First-principles data

ordered GaTe0.5S0.5 (No. 186), pressurized to 4 GPa | LDA | average volume per atom: 22.6 A^3/atom